Calculated properties

With PBEsol + Landauer transport, we obtain for Cl at the Σ9 (114)[1-10] symmetric tilt grain boundary in bcc Mo (interstitial, 1.19 solute atoms per nm²) (remark: the same calculation in r2SCAN missed its lab check on pure metals' clean boundaries; may not be converged) a solute-induced increase in specific grain boundary resistance of 0.118 fΩ m², a specific resistance (resistance × area) of 0.959 fΩ m², a mean probability of electron backscattering at the interface of 54.9 % and an area-normalised Landauer conductance, G/A of 0.5723 ×10¹⁵ S/m².
With ωB97M-V/SMD//B3LYP-D4, we obtain for Si–Ge bond oxidation in SiF3-GeH3 (SiGe cluster model) by aqueous H2O2 (multistep oxidation in 1 M etchant with 3 extra explicit solvent waters) (remark: this method missed its lab check; the change with temperature is unreliable; ωB97M-V's barriers for Ge and SiGe are far above those from measured etch rates) a Gibbs energy of activation at 80 °C taken as the largest increase from the reactants or any preceding minimum of 73.0 kJ mol⁻¹ and a log10 of the per-bond transition state theory rate in s⁻¹ at 80 °C in 1 M etchant of 2.1.
With ωB97M-V//ωB97X-D3(BJ), we obtain for the gas-phase dissociation HfCl3(NHtBu)⁻ → HfCl2(NHtBu)⁻ + Cl (remark: not checked against measurements) a D(0 K) of 5.07 eV.
Calculations on the aqueous oxidation of the Si-Si bond of SiH3-SiH3 (a cluster model of silicon) by peracetic acid with HF (3 additional explicit water molecules, 1 M preassociated etchant, single-step oxidation) with LC-ωPBE-D3(BJ)/SMD//B3LYP-D4 (remark: this method missed its lab check) yield a ΔGRC relative to isolated reactants (T = 25 °C) of 22.2 kJ mol⁻¹, a Gibbs energy of the transition state relative to the separated reactants (2 Si-O bonds form, Si-Si breaks, O-O breaks and 4 H transfers, 25 °C) of 135.1 kJ/mol and a G(product complex) − G(separated reactants) at 25 °C of -474.3 kJ mol⁻¹.
Calculations on the SiON wet-etch step in which HF2⁻ cleaves the Si-O bond of the model cluster SiF3-OSi(NH2)3 in water (3 additional explicit H₂O, etchant at 1 mol L⁻¹, associative reaction path) with LC-ωPBE-D3(BJ)/SMD//B3LYP-D4 (remark: this method missed its lab check; the change with temperature is unreliable) yield a log10 of the per-bond transition state theory rate in s⁻¹ at 80 °C in 1 M etchant of 3.5.
With r²SCAN+rVV10//rev-vdW-DF2, we obtain for *NH2 + *O → *NH + *OH on the mixed Co/Si-terminated CoSi2(110) surface (remark: the same calculation in rev-vdW-DF2 missed its lab check) a ΔE‡ from the separately adsorbed reactants of 0.74 eV.
Calculations on the interstitial Frank partial in aluminum antimonide AlSb (space group F-43m, No. 216) (b = 1/3⟨111⟩, ξ = ⟨110⟩, SF plane (111), best core geometry from the search, dipole configuration under periodic boundary conditions, core spacing 23 Å) with r²SCAN (remark: not checked against measurements) yield a lower end of the bond-angle range at the Al core of 84 degrees, an upper limit of the bond-angle range at the Al core of 136 degrees, a lowest Voronoi volume change per atom with respect to the bulk, Al core of -10.3 % and a max. ΔV/V_bulk of the atomic Voronoi cells at the Al core of 9.4 %.
Calculations on an O-vacancy defect near the SiO2–4H-SiC(11-20) interface (at a depth of 2.2 Å in amorphous SiO2 from interface 2, 2-fold coordinated by Si) with TASK (remark: one site in one model; shallow levels aren't counted) yield an energetically favoured defect charge q throughout the energy gap of 4H-SiC of 0.00 e.
Calculations on SiCl3OH adsorbed on the (110) facet of Mo3Si with Si as the terminating layer with detailed balance with unit sticking on optB88-vdW//rev-vdW-DF2 (remark: the same calculation in rev-vdW-DF2 missed its lab check on binding energies) yield a log10(k_des/s⁻¹) at 200 °C of 10.5, a log10(k_des/s⁻¹) at 300 °C of 11.5 and a log10(k_des/s⁻¹) at 400 °C of 12.3.
With transition-state theory on optB88-vdW//r²SCAN+rVV10, we obtain for the reaction HfCp(OMe)3 → Hf(C5H5)(OMe)2* + OMe* (HfCp(OMe)3 = (cyclopentadienyl)trimethoxohafnium) on bare Co(0001) surface (0.84 nm² surface unit cell, gas-phase pressure of 10 Pa) (remark: r2SCAN+rVV10 missed its lab check on sticking probabilities; crowded by its periodic images; the product can fall back, so it assumes a further step that takes 1 s) a log10 of the net turnover frequency in s⁻¹ at 150 °C, neglecting competing reactions of -0.9, a log10 of the net turnover frequency in s⁻¹ at 250 °C, neglecting competing reactions of -2.0, a log10 of the net turnover frequency in s⁻¹ at 350 °C, neglecting competing reactions of -4.5 and a log10 of the net turnover frequency in s⁻¹ at 450 °C, neglecting competing reactions of -6.2.
With LAK on r²SCAN geometries, we obtain for an O atom (bonded to 2 In and 2 Ga at 1.91 to 2.36 Å) in amorphous In-Ga-Zn-O (In:Ga:Zn = 2:3:1) (non-defective cell, melt-quench realization 2) (remark: such values missed their lab check; a learned potential made the glass) a ¹⁷O QCC (C_Q) of 3.16 MHz.
With HSE06 on r²SCAN geometries, we obtain for an O atom (bonded to 3 In and 1 Zn; 2.89 Å from the defect) at an O vacancy holding one H (charge +1; as H on metal; the missing O was bonded to 2 In and 2 Zn; nearest metals In at 1.9 Å, In at 2.4 Å, Zn at 2.8 Å, Zn at 2.8 Å and Zn at 3.0 Å) in a-InGaZnO4 (cooling rate 270 K/ps) (remark: such values missed their lab check; a learned potential made the glass) a ¹⁷O QCC (C_Q) of -2.38 MHz.
With r²SCAN+rVV10, we obtain for the etch step *Zr + *OH + HF(g) → *Zr-F + H2O(g) (HF turning OH into H2O) on hydroxylated monoclinic ZrO2(-111), with 2.3 terminal OH, 2.3 bridging OH and 2.3 H2O per nm² (1.33 nm² cell) (remark: not checked against measurements) an E_ads = E(surface + reactant) − E(surface) − E(reactant) of -0.85 eV, an E_rxn (non-interacting products minus non-interacting reactants) of -0.33 eV, a ΔE on going from isolated reactants to isolated products at the preferred site among those tested of -0.51 eV and a reaction energy from separated reactants to adsorbed products of -1.53 eV.
Calculations on a suspended (111)-oriented film, 1.19 nm in thickness, of Au (space group Fm-3m, No. 225) (5 ML thick) with r²SCAN yield a relaxed interlayer distance between layers 1 and 2 from the top of 2.395 angstrom, a relaxed interlayer distance between layers 2 and 3 from the top of 2.351 angstrom and a relaxed interlayer distance between layers 3 and 4 from the top of 2.351 angstrom.
Calculations on a vacuum-separated HfO2 (101) slab containing 8 cation planes and constructed from the non-centrosymmetric orthorhombic structure (space group Pca2_1) (polar axis along c, under -1.5% biaxial strain, clean surfaces labeled by the as-cut polarization) with r²SCAN+rVV10 (remark: not checked against measurements) yield an in-plane σ_bulk parallel to the 4.94 Å cell edge at the same strain (σ > 0 in tension) of -6.95 GPa, an in-plane normal stress of the equally strained bulk transverse to the 4.94 Å lattice vector (positive in tension) of -6.37 GPa and an in-plane shear stress along the 4.94 Å cell axis (absolute value, bulk reference at the same strain) of 0.06 GPa.
Calculations on gaseous Co(O2CH)⁻ (quartet, rearranged, anion of: (formato)cobalt) with ωB97X-D3(BJ) yield a distance between the closest pair of cobalt and oxygen atoms of 2.007 angstrom.
With scalar-relativistic Hartree-Fock, we obtain for the Be + Si system (two neutral atoms in free space) (pair energy minus the sum of the isolated-atom energies, lowest state found) (remark: not checked against measurements) an interatomic potential at 0.6 Å of 113.6 eV, an interatomic potential at 0.7 Å of 71.07 eV, an interatomic potential at 0.8 Å of 47.32 eV, an interatomic potential at 0.9 Å of 33.17 eV, an interatomic potential at 1 Å of 24.03 eV and an interatomic potential at 1.1 Å of 17.43 eV.
Calculations on a surface O atom (bonded to 3 Ti, and to B of the adsorbate; 0.2 Å above the adsorbate-free surface's top heavy atom) beside intact adsorbed BCl3 on TiN(111), with a full layer of O in the places of the next N, and H on one O in three (coverage 1.08 per nm²) with r²SCAN on r²SCAN+rVV10 geometries (remark: an idealized termination) yield an O Bader charge (ground state) of -1.49 e and an atoms-in-molecules (AIM) charge on O with the core vacancy present and its charge counted of -0.92 e.
With r²SCAN+rVV10, we obtain for the removal of one surface atom as NH3(g) on HF-modified AlN(0001) (8.0 HF adsorbed per nm², top Al initially 75% NH2-capped and 25% NH3-capped) (lateral cell area of 1.00 nm²) (remark: not checked against measurements; an upper bound; the polar slab has an unscreened field) a ΔE_removal at the most favorable site found, with any ligands drawn from the surface of 0.53 eV.
With r²SCAN on r²SCAN+rVV10 geometries, we obtain for a Ti atom (bonded to 4 O) of gaseous tetraisopropoxotitanium (Ti(OiPr)4) (isolated molecule) a Ti Bader charge (ground state) of 2.23 e and an atoms-in-molecules (AIM) charge on Ti with the core vacancy present and its charge counted of 2.02 e.
With PBE0-D3(BJ)//ωB97X-D3(BJ), we obtain for gaseous C2H (name: ethynyl radical) an IE_ad of 11.42 eV.
Calculations on Zn on Cu's site in Cu2O (space group Pn-3m) (in its lowest form at each charge) with HSEsol (remark: not checked against measurements) yield a relaxation volume in charge state +1 with the Fermi level at the valence band maximum of 2.8 Å3, a relaxation volume ΔV_rel of the +1 charge state, Fermi energy at the conduction band edge of 6.5 Å3, a strain derivative of the defect formation energy, dE_f/dε, for biaxial tension in the (001) plane, q = +1, EF at the VBM of -6 meV/%, a dE_f/dε for uniaxial stress ∥ [110] (ε > 0 in tension, q = +1, EF = E_VBM, min. over orientations) of -8 meV/% and an upper limit over orientations of the formation energy vs. tensile strain slope, uniaxial stress along [110], charge +1, Fermi energy at the valence band edge of 5 meV/%.
With ωB97M-V//ωB97X-D3(BJ), we obtain for the gas-phase ion-pair formation e⁻ + RuO2I2 → RuO2I⁻ + I⁺ + e⁻ (remark: not checked against measurements; includes a large, rough spin-orbit shift) a 0 K thermochemical limit for the reaction of 8.13 eV.
Calculations on an O atom (bonded to 3 In at 2.02 to 2.27 Å) in amorphous In-Zn oxide (In:Zn = 1:1) (defect-free, quenched sample 2) with r²SCAN (remark: such values missed their lab check; a learned potential made the glass) yield a ¹⁷O QCC (C_Q) of 6.07 MHz and an asymmetry ηQ of the quadrupole coupling tensor of 0.02.
Calculations on the Se + Hg system (two neutral atoms in free space) (lowest electronic state identified) with scalar-relativistic r²SCAN yield an ε_HOMO(R = 1.4 Å) of -6.19 eV, an ε_HOMO(R = 1.5 Å) of -6.11 eV, an ε_HOMO(R = 1.6 Å) of -6.05 eV, an ε_HOMO(R = 1.8 Å) of -5.93 eV, an ε_HOMO(R = 2 Å) of -5.80 eV and an ε_HOMO(R = 2.2 Å) of -5.65 eV.
Calculations on S_Al at the (111) intrinsic stacking fault in Al (space group Fm-3m, No. 225) with r²SCAN (VASP) (remark: this method missed its lab check; a lower structure may be missing) yield a Δγ per 1% of sites (dilute random solution estimate) of -23.7 mJ/m².
Calculations on a supported W_2 cluster on bare c-TaN(100) with a distorted substrate (lowest-energy isomer identified, without surface reaction) with PBEsol (remark: the same calculation in r2SCAN+rVV10 missed its lab check; rests on an intact structure that is metastable against reacting with the surface; a soft, vacancy-free slab, unlike the real crystal) yield an energy gain per atom on clustering of isolated adatoms (positive if clustering is favourable) of 1.07 eV, a reaction energy for cluster(N) → cluster(N−1) + isolated adatom, all adsorbed of 2.14 eV, a formation energy per atom relative to the bulk metal of 3.00 eV and an average energy per atom needed to remove all atoms of the cluster from the surface to vacuum as free atoms of 6.15 eV.
With a collision-limit estimate on ωB97M(2)//PBE0-D3(BJ), we obtain for the gas-phase reaction [Sc(iPr)3]2 → 2 Sc(iPr)3 (remark: not checked against measurements) an upper limit of log10 k∞ (k∞ in s⁻¹) at 200 °C of -0.9, an upper limit of log10 k∞ (k∞ in s⁻¹) at 300 °C of 2.9 and an upper limit of log10 k∞ (k∞ in s⁻¹) at 400 °C of 5.6.
Calculations on the nearest metal to an H on metal at an O vacancy holding one H (charge +1) in amorphous oxide of Ga and Zn in the atomic ratio 1:2 with LAK ΔSCF on r²SCAN geometries (remark: not checked against measurements; a learned potential made the glass; some sites include a lasting rearrangement of the glass) yield a 1σ spread of the Ga 2p core-level binding-energy shift over 4 sites where that atom is Ga of 0.15 eV.
With PBEsol + Boltzmann transport with a constant mean free path, we obtain for Y3Os (space group Pnma) (r2SCAN structure, axes c < a < b) (remark: not checked against measurements) a Δρ⊥/ρ0 (orbital, averaged over three axes, Bλ = 100 T·nm) of 3.9 %, a Δρ⊥/ρ0 (orbital, averaged over three axes, Bλ = 1000 T·nm) of 91 %, a longitudinal orbital magnetoresistance Δρ/ρ at Bℓ = 100 T nm, averaged over three axes of 2.3 % and a longitudinal orbital magnetoresistance Δρ/ρ at Bℓ = 1000 T nm, averaged over three axes of 41 %.
With detailed balance with unit sticking on r²SCAN+rVV10//rev-vdW-DF2, we obtain for atomic I on Ir(111) (remark: the same calculation in rev-vdW-DF2 missed its lab check on binding energies) a log10(k_des/s⁻¹) at 200 °C of -21.0, a log10(k_des/s⁻¹) at 300 °C of -14.9 and a log10(k_des/s⁻¹) at 400 °C of -10.6.
With r²SCAN ΔSCF on r²SCAN+rVV10 geometries, we obtain for an F atom (bonded to Si of the surface; accepting an H bond from N) of reacted MoF6 (split into F5H2MoN (with NH2 from the slab, with no bond to the surface) and F (on Si)) on β-Si3N4(0001) with 6.0 NH2 and 6.0 NH per nm² (coverage 0.67 per nm²) (remark: not checked against measurements; other products may be lower) a F 1s binding energy minus that of F bonded to Mo in gaseous MoF6 of -3.41 eV, an initial-state part of BE(F 1s) − BE(1s of Mo-bonded F in MoF6 gas) of -3.09 eV and a F 1s BE shift due to final-state effects, referenced to F bound to Mo in MoF6 vapor of -0.32 eV.